Relaxed structures from a DFT study of Al substituting for Cu at the coincidence interface of Al-terminated θ-CuAl2(001) with Ta-terminated WC-type TaN(0001)

They can include metastable forms and reference structures, such as a clean host or a free molecule. Learned potentials proposed many of the starting structures, and made any amorphous part.

A periodic cell (Al63Cu30N45Ta60), relaxed in r2SCAN with the first 48 atoms held:
198
Lattice="6.0007 6.0007 0 -12.0015 6.0007 0 -0.9272 -0.064 23.9931" pbc="T T T"
Cu -1.676 2.666 0.045
Cu 0.016 4.354 0.049
Al -8.408 5.082 0.227
Al -3.831 6.52 0.214
Al -1 6.489 0.239
Al 1.745 6.916 0.224
Al -7.107 9.763 0.186
Al -3.812 3.678 0.258
Al -6.543 7.135 0.324
Al -4.467 9.224 0.326
Al 0.644 2.031 0.43
Al 2.367 4.183 0.426
Al 4.484 6.301 0.42
Al -0.233 8.9 1.346
N -9.531 5.256 20.32
N -7.523 7.259 20.347
N -5.535 9.249 20.348
N -1.137 2.862 20.418
N -3.934 3.651 20.368
N -6.737 4.447 20.389
N 0.883 4.844 20.41
N -1.928 5.659 20.368
N -12.331 6.046 20.366
N -4.745 6.469 20.356
N 2.879 6.842 20.411
N 0.071 7.654 20.395
N -10.321 8.055 20.365
N -2.721 8.462 20.39
N -8.333 10.058 20.376
Ta -4.314 2.047 21.843
Ta -5.137 4.861 21.806
Ta -7.973 5.676 21.791
Ta -0.339 6.023 21.839
Ta -10.721 6.429 21.774
Ta -3.154 6.846 21.805
Ta -8.712 8.436 21.81
Ta -3.969 9.682 21.793
Ta -6.727 10.421 21.815
Ta -1.525 1.22 21.89
Ta 0.488 3.234 21.888
Ta -2.366 4.076 21.852
Ta 2.478 5.23 21.939
Ta -5.948 7.657 21.87
Ta -1.124 8.832 21.93
Cu -6.841 4.748 23.86
Cu -3.059 8.53 23.858
Cu -11.805 5.641 23.961
Cu -9.945 7.494 23.956
Cu -8.255 8.48 1.93
Cu -5.847 10.916 1.909
Cu -2.87 2.019 2.002
Cu 0.579 5.527 2.025
Cu -5.394 5.34 2.065
Cu -2.631 8.065 2.071
Al -1.407 4.024 2.44
Al -9.732 6.362 2.496
Al -0.654 1.239 3.016
Al 1.394 3.265 3.007
Al -7.767 4.41 3.213
Al -4.592 9.188 3.198
Al 4.215 4.407 3.276
Al -3.328 6.019 3.324
Al -6.515 7.278 3.253
Al -4.607 3.223 3.375
Al -0.565 7.282 3.44
Al 2.375 6.228 3.472
Cu -8.638 8.175 4.24
Cu -5.616 11.26 4.218
Cu -2.577 2.305 4.435
Cu 0.265 5.152 4.427
Cu -5.617 5.269 4.426
Cu -2.608 8.251 4.457
Al -10.696 7.282 5.154
Al -6.661 9.216 5.382
Al -7.712 6.148 5.538
Al -4.675 7.36 5.545
Al -3.656 10.277 5.514
Al -6.594 3.233 5.595
Al -3.573 4.303 5.6
Al 2.343 4.256 5.563
Al 4.285 6.245 5.567
Al -0.591 3.166 5.72
Al 1.281 7.259 5.711
Al -1.751 6.237 5.758
Cu -8.806 8.175 6.65
Cu -5.666 11.379 6.607
Cu -5.596 5.322 6.794
Cu 0.239 5.258 6.919
Cu -2.643 8.387 6.905
Cu -2.698 2.285 6.953
Cu -5.252 9.04 7.381
Al 0.869 1.581 7.75
Al -4.889 3.029 7.836
Al -9.289 5.795 7.777
Al -7.585 10.072 7.849
Al -6.771 7.135 8.062
Al -7.297 4.076 8.201
Al -2.704 4.668 8.171
Cu -0.738 3.272 8.344
Al -1.035 7.016 8.308
Al 1.713 3.925 8.403
Al 1.8 6.548 8.387
Al -4.012 7.128 8.426
Al -1.512 0.811 8.582
Cu -5.534 11.149 8.938
Cu -3.569 9.627 9.014
Cu -5.164 5.049 9.14
Cu -8.802 8.093 9.052
Al -1.145 2.902 10.784
Al -3.93 3.694 10.834
Al 0.881 4.863 10.831
Al -9.568 5.344 10.812
Al -1.895 5.688 10.782
Al 0.111 7.617 10.769
Al -5.48 9.312 10.788
Al -8.351 10.012 10.798
Al 1.633 2.072 10.895
Al -6.807 4.455 10.873
Al -4.733 6.551 10.935
Al 2.872 6.841 10.859
Al -7.481 7.227 10.864
Al -2.647 8.378 10.86
Al -0.359 0.065 10.956
Ta -1.518 1.258 13.143
Ta -4.318 2.045 13.1
Ta 0.483 3.242 13.117
Ta -2.308 4.051 13.101
Ta -5.115 4.849 13.148
Ta 2.497 5.24 13.108
Ta -7.916 5.65 13.107
Ta -0.3 6.036 13.11
Ta -10.712 6.441 13.133
Ta -3.101 6.839 13.123
Ta -5.915 7.66 13.115
Ta -1.1 8.84 13.111
Ta -3.905 9.646 13.136
Ta -6.716 10.439 13.125
Ta -8.715 8.446 13.155
N -1.127 2.861 14.595
N -3.922 3.653 14.58
N -6.728 4.453 14.588
N 0.883 4.852 14.586
N -9.524 5.256 14.589
N -1.915 5.652 14.586
N -12.332 6.056 14.594
N -4.724 6.463 14.591
N 2.874 6.855 14.589
N -7.521 7.255 14.59
N 0.083 7.649 14.585
N -10.328 8.061 14.597
N -2.715 8.453 14.585
N -5.521 9.26 14.59
N -8.329 10.058 14.597
Ta -1.525 1.253 16.038
Ta -4.321 2.049 16.029
Ta 0.477 3.253 16.036
Ta -2.321 4.051 16.029
Ta -5.12 4.849 16.027
Ta 2.477 5.252 16.035
Ta -7.92 5.649 16.022
Ta -0.318 6.05 16.03
Ta -10.726 6.453 16.027
Ta -3.117 6.85 16.027
Ta -5.919 7.651 16.025
Ta -8.723 8.453 16.031
Ta -1.117 8.848 16.028
Ta -3.919 9.65 16.022
Ta -6.724 10.454 16.028
N -1.127 2.855 17.495
N -3.925 3.65 17.485
N -6.725 4.448 17.479
N 0.875 4.854 17.495
N -9.526 5.253 17.468
N -1.922 5.653 17.485
N -12.334 6.057 17.48
N -4.725 6.454 17.477
N 2.873 6.854 17.496
N -7.525 7.254 17.473
N 0.076 7.652 17.489
N -10.331 8.06 17.481
N -2.719 8.452 17.48
N -5.527 9.254 17.473
N -8.331 10.059 17.484
Ta -4.326 2.047 18.947
Ta -2.325 4.05 18.942
Ta -5.126 4.848 18.93
Ta -7.923 5.648 18.916
Ta -0.322 6.051 18.946
Ta -10.729 6.454 18.915
Ta -3.123 6.852 18.93
Ta -5.925 7.651 18.924
Ta -8.726 8.454 18.927
Ta -3.922 9.649 18.916
Ta -6.728 10.452 18.927
Ta -1.527 1.253 18.957
Ta 0.473 3.252 18.956
Ta 2.474 5.252 18.959
Ta -1.123 8.85 18.952

A periodic cell (Al62Cu31N45Ta60), relaxed in r2SCAN with the first 48 atoms held:
198
Lattice="6.0007 6.0007 0 -12.0015 6.0007 0 -0.9272 -0.064 23.9931" pbc="T T T"
Cu -1.676 2.666 0.045
Cu 0.016 4.354 0.049
Al -8.408 5.082 0.227
Al -3.831 6.52 0.214
Al -1 6.489 0.239
Al 1.745 6.916 0.224
Al -7.107 9.763 0.186
Al -3.812 3.678 0.258
Al -6.543 7.135 0.324
Al -4.467 9.224 0.326
Al 0.644 2.031 0.43
Al 2.367 4.183 0.426
Al 4.484 6.301 0.42
Al -0.233 8.9 1.346
N -9.531 5.256 20.32
N -7.523 7.259 20.347
N -5.535 9.249 20.348
N -1.137 2.862 20.418
N -3.934 3.651 20.368
N -6.737 4.447 20.389
N 0.883 4.844 20.41
N -1.928 5.659 20.368
N -12.331 6.046 20.366
N -4.745 6.469 20.356
N 2.879 6.842 20.411
N 0.071 7.654 20.395
N -10.321 8.055 20.365
N -2.721 8.462 20.39
N -8.333 10.058 20.376
Ta -4.314 2.047 21.843
Ta -5.137 4.861 21.806
Ta -7.973 5.676 21.791
Ta -0.339 6.023 21.839
Ta -10.721 6.429 21.774
Ta -3.154 6.846 21.805
Ta -8.712 8.436 21.81
Ta -3.969 9.682 21.793
Ta -6.727 10.421 21.815
Ta -1.525 1.22 21.89
Ta 0.488 3.234 21.888
Ta -2.366 4.076 21.852
Ta 2.478 5.23 21.939
Ta -5.948 7.657 21.87
Ta -1.124 8.832 21.93
Cu -6.841 4.748 23.86
Cu -3.059 8.53 23.858
Cu -11.805 5.641 23.961
Cu -9.945 7.494 23.956
Cu -8.229 8.467 1.948
Cu -5.762 10.862 1.915
Cu -2.831 2.035 1.983
Cu 0.613 5.521 2.012
Cu -5.343 5.351 2.06
Cu -2.594 8.072 2.094
Al -1.383 4.044 2.484
Al -9.676 6.374 2.51
Al -0.567 1.239 2.997
Al 1.466 3.255 3.026
Al -4.551 3.239 3.343
Al -7.702 4.427 3.265
Al -3.269 6.025 3.342
Al -6.452 7.296 3.267
Al -4.493 9.207 3.288
Al -7.685 10.413 3.258
Al 2.475 6.221 3.401
Al -0.498 7.294 3.434
Cu -5.453 11.324 4.21
Cu -8.539 8.226 4.293
Cu -2.521 2.288 4.409
Cu 0.421 5.215 4.408
Cu -5.516 5.295 4.425
Cu -2.528 8.236 4.498
Al -10.528 7.313 5.324
Al -6.515 9.325 5.383
Al -0.516 3.234 5.516
Al 2.517 4.337 5.548
Al 4.475 6.294 5.492
Al -6.483 3.234 5.564
Al -3.47 4.259 5.566
Al -7.605 6.174 5.604
Al -4.609 7.405 5.608
Al -1.618 6.187 5.728
Al 1.45 7.292 5.69
Al -3.447 10.257 5.682
Cu -5.466 11.297 6.6
Cu -8.467 8.325 6.7
Cu 0.424 5.234 6.834
Cu -5.435 5.313 6.783
Cu -2.506 2.345 7.018
Cu -2.451 8.264 6.964
Al 0.034 1.547 7.565
Cu -5.845 9.05 7.747
Al 4.248 4.7 7.804
Al -4.973 2.884 7.871
Al -7.428 4.265 8.017
Al -9.439 6.3 7.953
Al -2.954 4.701 8.142
Al 1.712 3.59 8.183
Al -6.777 6.875 8.23
Al 2.021 6.388 8.316
Al -0.958 6.709 8.351
Al -4.104 7.222 8.402
Cu -0.747 3.716 8.514
Cu -3.683 9.73 8.775
Cu -5.546 11.345 8.944
Cu -1.702 0.998 9.061
Cu -5.238 4.987 9.136
Cu -8.402 8.451 9.098
Al 0.819 4.804 10.747
Al -5.595 9.296 10.694
Al -1.201 2.864 10.807
Al -3.991 3.679 10.844
Al -6.856 4.446 10.846
Al -9.618 5.253 10.812
Al -1.91 5.632 10.763
Al 0.024 7.614 10.767
Al -10.281 8.057 10.805
Al -2.764 8.435 10.806
Al 3.644 4.114 10.863
Al -4.763 6.527 10.915
Al 2.727 6.849 10.885
Al -7.521 7.203 10.91
Al -0.398 0.111 10.971
Ta -4.355 2.051 13.102
Ta 0.467 3.233 13.095
Ta -2.339 4.048 13.098
Ta -5.144 4.851 13.144
Ta 2.459 5.236 13.112
Ta -7.945 5.641 13.104
Ta -0.326 6.028 13.104
Ta -10.728 6.451 13.122
Ta -3.123 6.837 13.105
Ta -5.933 7.663 13.106
Ta -1.137 8.837 13.097
Ta -3.943 9.643 13.121
Ta -6.733 10.441 13.122
Ta -1.553 1.256 13.157
Ta -8.734 8.444 13.157
N -1.146 2.86 14.588
N -3.945 3.653 14.58
N -6.75 4.45 14.582
N 0.859 4.846 14.582
N -9.545 5.253 14.582
N -1.935 5.651 14.579
N -12.349 6.06 14.589
N -4.74 6.46 14.585
N 2.847 6.854 14.592
N -7.537 7.252 14.586
N 0.055 7.65 14.579
N -10.346 8.061 14.594
N -2.737 8.452 14.574
N -5.542 9.259 14.588
N -8.346 10.06 14.593
Ta -1.54 1.252 16.037
Ta -4.339 2.048 16.028
Ta 0.462 3.252 16.03
Ta -2.337 4.05 16.026
Ta -5.136 4.848 16.024
Ta 2.461 5.252 16.035
Ta -7.935 5.649 16.018
Ta -0.335 6.048 16.026
Ta -10.74 6.453 16.023
Ta -3.133 6.849 16.02
Ta -5.934 7.65 16.021
Ta -8.737 8.452 16.028
Ta -1.135 8.847 16.022
Ta -3.935 9.649 16.017
Ta -6.739 10.455 16.026
N -1.138 2.855 17.492
N -3.936 3.65 17.483
N -6.737 4.447 17.476
N 0.864 4.853 17.493
N -9.537 5.252 17.465
N -1.934 5.652 17.481
N -12.343 6.057 17.479
N -4.736 6.453 17.474
N 2.862 6.853 17.495
N -7.535 7.253 17.471
N 0.064 7.652 17.486
N -10.342 8.059 17.478
N -2.731 8.452 17.476
N -5.537 9.253 17.47
N -8.341 10.059 17.483
Ta -4.332 2.047 18.946
Ta -2.331 4.05 18.941
Ta -5.132 4.848 18.929
Ta -7.929 5.648 18.914
Ta -0.328 6.051 18.944
Ta -10.734 6.453 18.914
Ta -3.128 6.852 18.927
Ta -5.93 7.651 18.923
Ta -8.732 8.453 18.925
Ta -1.129 8.849 18.949
Ta -3.928 9.649 18.914
Ta -6.733 10.452 18.926
Ta -1.533 1.253 18.956
Ta 0.467 3.252 18.954
Ta 2.468 5.251 18.957

A periodic cell (Al63Cu30N45Ta60), relaxed in r2SCAN with the first 48 atoms held:
198
Lattice="6.0007 6.0007 0 -12.0015 6.0007 0 -0.9272 -0.064 23.9931" pbc="T T T"
Cu -1.676 2.666 0.045
Cu 0.016 4.354 0.049
Al -8.408 5.082 0.227
Al -3.831 6.52 0.214
Al -1 6.489 0.239
Al 1.745 6.916 0.224
Al -7.107 9.763 0.186
Al -3.812 3.678 0.258
Al -6.543 7.135 0.324
Al -4.467 9.224 0.326
Al 0.644 2.031 0.43
Al 2.367 4.183 0.426
Al 4.484 6.301 0.42
Al -0.233 8.9 1.346
N -9.531 5.256 20.32
N -7.523 7.259 20.347
N -5.535 9.249 20.348
N -1.137 2.862 20.418
N -3.934 3.651 20.368
N -6.737 4.447 20.389
N 0.883 4.844 20.41
N -1.928 5.659 20.368
N -12.331 6.046 20.366
N -4.745 6.469 20.356
N 2.879 6.842 20.411
N 0.071 7.654 20.395
N -10.321 8.055 20.365
N -2.721 8.462 20.39
N -8.333 10.058 20.376
Ta -4.314 2.047 21.843
Ta -5.137 4.861 21.806
Ta -7.973 5.676 21.791
Ta -0.339 6.023 21.839
Ta -10.721 6.429 21.774
Ta -3.154 6.846 21.805
Ta -8.712 8.436 21.81
Ta -3.969 9.682 21.793
Ta -6.727 10.421 21.815
Ta -1.525 1.22 21.89
Ta 0.488 3.234 21.888
Ta -2.366 4.076 21.852
Ta 2.478 5.23 21.939
Ta -5.948 7.657 21.87
Ta -1.124 8.832 21.93
Cu -6.841 4.748 23.86
Cu -3.059 8.53 23.858
Cu -11.805 5.641 23.961
Cu -9.945 7.494 23.956
Cu -8.227 8.453 1.924
Cu -5.797 10.916 1.943
Cu -2.841 2.003 1.97
Cu -5.362 5.342 2.038
Cu 0.581 5.525 1.992
Cu -2.612 8.078 2.076
Al -1.404 4.016 2.482
Al -9.708 6.338 2.507
Al 1.402 3.203 2.926
Al -0.597 1.193 3.012
Al -7.754 4.401 3.23
Al -6.479 7.278 3.248
Al -4.583 3.199 3.319
Al -3.273 6.009 3.268
Al -4.536 9.228 3.259
Al -7.696 10.343 3.279
Al 2.442 6.168 3.374
Al -0.532 7.281 3.412
Cu -8.641 8.073 4.221
Cu -5.563 11.262 4.313
Cu -2.548 2.23 4.353
Cu -5.588 5.241 4.381
Cu 0.337 5.179 4.378
Cu -2.562 8.221 4.463
Al 2.361 4.115 5.284
Al -3.477 4.292 5.442
Al -4.624 7.292 5.41
Al -0.539 3.175 5.522
Al 4.365 6.161 5.537
Al -10.657 7.215 5.458
Al -6.667 9.207 5.466
Al -6.574 3.232 5.554
Al -7.654 6.119 5.601
Al 1.316 7.243 5.633
Al -1.601 6.189 5.736
Al -3.549 10.265 5.676
Cu -8.678 8.187 6.634
Cu -2.603 2.258 6.73
Cu -5.448 5.284 6.747
Cu -5.594 11.262 6.781
Cu 0.534 5.128 6.878
Cu -2.512 8.306 6.959
Cu -5.061 8.838 7.198
Al 3.229 4.601 7.641
Al 1.136 2.785 7.843
Al -4.989 2.977 7.784
Al -7.459 4.355 8.032
Al -2.952 4.773 7.954
Al -6.728 7.155 8.039
Al -9.586 6.265 8.058
Al -0.926 0.898 8.235
Al -1.003 6.793 8.365
Al 1.764 6.568 8.47
Al -3.966 7.178 8.543
Cu -0.725 4.163 8.771
Al -6.459 10.13 8.757
Cu -3.739 9.833 8.923
Cu -2.728 2.511 9.024
Cu -8.602 8.483 9.035
Cu -5.267 5.082 9.107
Al -0.343 0.075 10.843
Al -3.946 3.66 10.849
Al 0.838 4.881 10.785
Al -1.867 5.633 10.805
Al -7.466 7.256 10.835
Al 0.055 7.614 10.835
Al -10.337 8.044 10.781
Al -2.677 8.406 10.824
Al -1.136 2.874 10.853
Al 3.664 4.068 10.871
Al -6.796 4.432 10.857
Al -9.503 5.301 10.857
Al 2.847 6.924 10.877
Al -5.401 9.244 10.936
Al -4.73 6.498 10.959
Ta -1.522 1.253 13.133
Ta -4.339 2.056 13.13
Ta 0.492 3.244 13.107
Ta -2.321 4.059 13.126
Ta 2.477 5.255 13.106
Ta -7.911 5.656 13.106
Ta -0.32 6.045 13.134
Ta -10.714 6.447 13.105
Ta -3.106 6.851 13.141
Ta -5.92 7.658 13.13
Ta -8.716 8.447 13.143
Ta -1.119 8.85 13.128
Ta -6.715 10.459 13.14
Ta -5.119 4.851 13.158
Ta -3.898 9.653 13.162
N -1.129 2.864 14.59
N -3.932 3.658 14.601
N -6.732 4.459 14.598
N 0.877 4.855 14.588
N -9.526 5.27 14.59
N -1.924 5.662 14.602
N -12.328 6.064 14.592
N -4.727 6.465 14.604
N 2.866 6.861 14.594
N -7.526 7.261 14.594
N 0.065 7.66 14.602
N -10.331 8.06 14.587
N -2.72 8.456 14.605
N -5.528 9.266 14.6
N -8.333 10.063 14.589
Ta -1.527 1.256 16.036
Ta -4.326 2.052 16.04
Ta 0.474 3.255 16.032
Ta -2.324 4.053 16.037
Ta -5.124 4.853 16.037
Ta 2.474 5.256 16.035
Ta -7.924 5.656 16.026
Ta -0.323 6.053 16.04
Ta -10.728 6.459 16.024
Ta -3.122 6.853 16.038
Ta -5.923 7.656 16.032
Ta -8.726 8.457 16.027
Ta -1.123 8.853 16.041
Ta -3.924 9.657 16.031
Ta -6.728 10.459 16.03
N -1.129 2.856 17.495
N -3.928 3.652 17.491
N -6.729 4.452 17.486
N 0.873 4.854 17.496
N -9.529 5.258 17.47
N -1.925 5.654 17.491
N -12.335 6.061 17.48
N -4.729 6.457 17.484
N 2.872 6.855 17.497
N -7.529 7.258 17.475
N 0.073 7.655 17.497
N -10.333 8.063 17.479
N -2.723 8.456 17.488
N -5.53 9.258 17.477
N -8.334 10.062 17.483
Ta -2.326 4.05 18.945
Ta -5.128 4.85 18.934
Ta -7.925 5.65 18.918
Ta -0.323 6.051 18.95
Ta -10.73 6.456 18.915
Ta -3.124 6.853 18.934
Ta -5.927 7.653 18.927
Ta -8.728 8.456 18.926
Ta -3.924 9.652 18.92
Ta -6.73 10.454 18.928
Ta -1.528 1.254 18.957
Ta -4.327 2.048 18.95
Ta 0.472 3.253 18.955
Ta 2.473 5.253 18.959
Ta -1.124 8.851 18.956

A periodic cell (Al63Cu30N45Ta60), relaxed in r2SCAN with the first 48 atoms held:
198
Lattice="6.0007 6.0007 0 -12.0015 6.0007 0 -0.9272 -0.064 23.9931" pbc="T T T"
Cu -1.676 2.666 0.045
Cu 0.016 4.354 0.049
Al -8.408 5.082 0.227
Al -3.831 6.52 0.214
Al -1 6.489 0.239
Al 1.745 6.916 0.224
Al -7.107 9.763 0.186
Al -3.812 3.678 0.258
Al -6.543 7.135 0.324
Al -4.467 9.224 0.326
Al 0.644 2.031 0.43
Al 2.367 4.183 0.426
Al 4.484 6.301 0.42
Al -0.233 8.9 1.346
N -9.531 5.256 20.32
N -7.523 7.259 20.347
N -5.535 9.249 20.348
N -1.137 2.862 20.418
N -3.934 3.651 20.368
N -6.737 4.447 20.389
N 0.883 4.844 20.41
N -1.928 5.659 20.368
N -12.331 6.046 20.366
N -4.745 6.469 20.356
N 2.879 6.842 20.411
N 0.071 7.654 20.395
N -10.321 8.055 20.365
N -2.721 8.462 20.39
N -8.333 10.058 20.376
Ta -4.314 2.047 21.843
Ta -5.137 4.861 21.806
Ta -7.973 5.676 21.791
Ta -0.339 6.023 21.839
Ta -10.721 6.429 21.774
Ta -3.154 6.846 21.805
Ta -8.712 8.436 21.81
Ta -3.969 9.682 21.793
Ta -6.727 10.421 21.815
Ta -1.525 1.22 21.89
Ta 0.488 3.234 21.888
Ta -2.366 4.076 21.852
Ta 2.478 5.23 21.939
Ta -5.948 7.657 21.87
Ta -1.124 8.832 21.93
Cu -6.841 4.748 23.86
Cu -3.059 8.53 23.858
Cu -11.805 5.641 23.961
Cu -9.945 7.494 23.956
Cu -2.874 2.036 1.943
Cu -8.191 8.468 1.932
Cu -5.774 10.868 1.924
Cu 0.594 5.558 2.009
Cu -5.364 5.386 2.058
Cu -2.577 8.117 2.106
Al -1.456 4.097 2.333
Al -9.668 6.359 2.408
Al -0.583 1.213 2.945
Al 1.529 3.313 2.963
Al -7.686 4.457 3.247
Al -4.569 3.296 3.318
Al -3.282 6.096 3.334
Al -6.394 7.348 3.269
Al -4.455 9.265 3.302
Al -7.681 10.403 3.279
Al 2.503 6.216 3.363
Al -0.494 7.365 3.448
Cu -2.55 2.301 4.308
Cu -8.477 8.233 4.274
Cu -5.53 11.283 4.265
Cu -5.538 5.343 4.442
Cu 0.478 5.37 4.429
Cu -2.502 8.314 4.523
Al -0.464 3.274 4.94
Al -10.48 7.256 4.987
Al -6.545 9.286 5.403
Al -3.449 4.349 5.473
Al 2.499 4.306 5.544
Al 4.419 6.284 5.531
Al -6.47 3.317 5.591
Al 1.462 7.386 5.63
Al -4.565 7.451 5.584
Al -7.634 6.217 5.656
Al -1.569 6.242 5.733
Al -3.542 10.297 5.784
Cu -2.161 2.493 6.711
Cu -11.48 5.635 6.715
Cu -8.756 8.271 6.747
Cu -5.377 5.407 6.821
Cu 0.475 5.107 6.877
Cu -2.399 8.337 7.018
Al 0.569 2.282 7.074
Cu -5.279 9.08 7.437
Al -7.548 10.276 7.763
Al 2.411 6.309 7.919
Al -5.196 2.722 7.995
Al -7.406 4.504 7.981
Al -2.969 4.67 8.041
Al -6.821 7.262 8.179
Al -9.49 6.498 8.352
Al -0.994 6.59 8.404
Al -1.032 0.886 8.517
Al -3.992 7.167 8.476
Al 2.034 3.699 8.59
Cu -0.646 3.793 8.675
Cu -3.469 9.713 8.919
Cu -2.886 2.405 8.986
Cu -5.528 11.008 9.02
Cu -5.23 4.987 9.146
Al -6.896 4.402 10.815
Al 0.78 4.782 10.814
Al -1.933 5.611 10.824
Al 2.793 6.843 10.844
Al -7.591 7.224 10.789
Al -0.009 7.619 10.827
Al -10.295 8.021 10.819
Al -5.531 9.233 10.779
Al -8.369 10.007 10.824
Al -1.221 2.82 10.874
Al -3.959 3.62 10.852
Al -9.613 5.272 10.861
Al -4.779 6.508 10.932
Al -2.749 8.368 10.865
Al -0.357 0.072 10.983
Ta -4.356 2.035 13.121
Ta 0.467 3.223 13.122
Ta -2.339 4.044 13.125
Ta -5.14 4.831 13.142
Ta 2.46 5.234 13.111
Ta -7.93 5.639 13.095
Ta -0.333 6.026 13.135
Ta -10.729 6.435 13.142
Ta -3.13 6.828 13.139
Ta -5.944 7.647 13.11
Ta -8.733 8.437 13.122
Ta -1.138 8.828 13.119
Ta -3.936 9.634 13.144
Ta -6.739 10.431 13.137
Ta -1.551 1.239 13.152
N -1.147 2.85 14.601
N -3.948 3.645 14.594
N -6.748 4.445 14.587
N 0.862 4.841 14.593
N -9.538 5.246 14.588
N -1.937 5.647 14.601
N -12.348 6.048 14.6
N -4.746 6.449 14.591
N 2.848 6.847 14.598
N -7.54 7.248 14.582
N 0.052 7.645 14.597
N -10.341 8.054 14.597
N -2.738 8.445 14.593
N -5.544 9.251 14.594
N -8.351 10.051 14.591
Ta -1.54 1.246 16.043
Ta -4.338 2.042 16.038
Ta 0.463 3.246 16.038
Ta -2.337 4.043 16.038
Ta -5.136 4.843 16.029
Ta 2.462 5.245 16.038
Ta -7.936 5.645 16.019
Ta -0.335 6.043 16.04
Ta -10.739 6.447 16.029
Ta -3.135 6.843 16.033
Ta -5.936 7.645 16.024
Ta -8.738 8.447 16.027
Ta -1.135 8.843 16.034
Ta -3.935 9.644 16.025
Ta -6.74 10.448 16.03
N -1.137 2.849 17.498
N -3.937 3.646 17.49
N -6.737 4.445 17.481
N 0.865 4.848 17.499
N -9.536 5.249 17.469
N -1.934 5.648 17.491
N -12.344 6.053 17.482
N -4.738 6.45 17.48
N 2.863 6.848 17.5
N -7.536 7.25 17.471
N 0.064 7.648 17.495
N -10.34 8.056 17.481
N -2.732 8.449 17.483
N -5.538 9.249 17.474
N -8.342 10.054 17.484
Ta -4.332 2.045 18.95
Ta -2.33 4.047 18.945
Ta -5.132 4.846 18.931
Ta -7.929 5.646 18.916
Ta -0.327 6.048 18.949
Ta -10.734 6.452 18.915
Ta -3.129 6.85 18.932
Ta -5.931 7.649 18.924
Ta -8.731 8.451 18.926
Ta -3.928 9.648 18.918
Ta -6.733 10.45 18.928
Ta -1.532 1.25 18.958
Ta 0.468 3.249 18.957
Ta 2.469 5.249 18.96
Ta -1.129 8.848 18.954
